Calculated properties

Ti2GaSi3 (Amm2)
functional: PET-OMAD-S (machine-learned potential)
formation enthalpy: -0.62 eV atom⁻¹